{"compound": "orthorhombic BiCaFeO4", "space_group": "No. 29", "method": "r2SCAN+U", "ρ [g/cm3]": 6.56, "signed distance to the hull of all other phases (positive above) [meV/atom]": 47}
{"compound": "monoclinic HfS5Sc2", "space_group": "No. 12", "method": "r2SCAN+rVV10", "ρ [g/cm3]": 4.05, "cohesive energy per atom [eV per atom]": 5.85}
{"compound": "rhombohedral BeFe2NiSc4", "space_group": "No. 166", "method": "r2SCAN", "ρ [g/cm3]": 4.51, "signed distance to the hull of all other phases (positive above) [meV/atom]": 88, "cohesive energy per atom [eV per atom]": 4.37, "electronic DOS g(E_F) [per eV per atom]": 0.61}
{"compound": "hübnerite (MnO4W)", "method": "r2SCAN+U", "ρ [g/cm3]": 7.22, "signed distance to the hull of all other phases (positive above) [meV/atom]": -96, "experiment": "density = 7.1 g/cm³ (huebnerite)"}
{"compound": "monoclinic Ir2O4Sb3", "space_group": "No. 14", "system": "NM calculation", "method": "r2SCAN+rVV10", "ρ [g/cm3]": 10.17, "cohesive energy per atom [eV per atom]": 4.76, "electronic DOS g(E_F) [per eV per atom]": 0.128}
{"compound": "triclinic Bi2OTa2", "space_group": "No. 2", "method": "r2SCAN+rVV10", "ρ [g/cm3]": 11.53, "signed distance to the hull of all other phases (positive above) [meV/atom]": 79, "cohesive energy per atom [eV per atom]": 5.74, "electronic DOS g(E_F) [per eV per atom]": 0.34}
{"compound": "trigonal Ni3O5Sn", "space_group": "No. 162", "method": "r2SCAN+U+rVV10", "ρ [g/cm3]": 5.05, "signed distance to the hull of all other phases (positive above) [meV/atom]": 302}
{"compound": "orthorhombic CCrNi", "space_group": "No. 25", "method": "r2SCAN", "ρ [g/cm3]": 7.50, "signed distance to the hull of all other phases (positive above) [meV/atom]": 108, "cohesive energy per atom [eV per atom]": 5.15, "electronic DOS g(E_F) [per eV per atom]": 0.60}
{"compound": "Y2Co3Al", "space_group": "R-3m", "method": "r2SCAN", "ρ [g/cm3]": 6.28, "signed distance to the hull of all other phases (positive above) [meV/atom]": 49, "cohesive energy per atom [eV per atom]": 4.55, "electronic DOS g(E_F) [per eV per atom]": 0.66}
{"compound": "cubic In3O6W", "space_group": "No. 230", "method": "r2SCAN", "ρ [g/cm3]": 7.02, "signed distance to the hull of all other phases (positive above) [meV/atom]": 226, "cohesive energy per atom [eV per atom]": 4.86, "electronic DOS g(E_F) [per eV per atom]": 0.03}
{"compound": "rhombohedral LaN3Yb2", "space_group": "No. 166", "method": "r2SCAN", "ρ [g/cm3]": 9.79, "signed distance to the hull of all other phases (positive above) [meV/atom]": 48, "cohesive energy per atom [eV per atom]": 5.23, "electronic DOS g(E_F) [per eV per atom]": 0.30}
{"compound": "tetragonal HfSiY2", "space_group": "No. 139", "method": "r2SCAN", "ρ [g/cm3]": 6.14, "signed distance to the hull of all other phases (positive above) [meV/atom]": 309, "cohesive energy per atom [eV per atom]": 5.07, "electronic DOS g(E_F) [per eV per atom]": 0.47}